Simulation summary

MACE-MPA-0 (machine-learned potential) gives Ge$_2$S$_7$Sc$_2$ (space group C2/m) a lowest ω$_{opt}$(Γ) (< 0 if imaginary) of -181.7 cm⁻¹. HSEsol+SOC gives Al$_4$As$_4$InSb (space group R3m) (+1% (11$\bar{2}$0) biaxial strain, out-of-plane dimension fixed) a theoretical smallest direct gap of 1.049 eV, an energy relative to the unstrained structure of 2.594 meV atom⁻¹ and an avg. in-plane stress (+ = tension) of 1.644 GPa. r2SCAN+D3(BJ) gives Zr3S5Te (space group P3m1) (+1.5% uniaxial strain along [11-20]) a cell volume per atom of 24.2 Å³/atom. DFT-r2SCAN predicts that Cu$_2$FeMnN$_2$Ni$_4$ (space group I4/mmm) (remark: not the ground state) has an electronic density of states near the Fermi level (within about 0.4 eV) of 0.648 states/eV per atom, a spin polarisation in the vicinity of the Fermi level of -31.08 %, a max. Γ phonon freq. (computed cell) of 631.1 cm⁻¹, a maximum local spin moment of 3.301 μB and an energy of mixing ΔE$_{mix}$ (reference states: MnNi$_2$CuN and FeNi$_2$CuN, both in space group P4/mmm) of -3.068 meV atom⁻¹.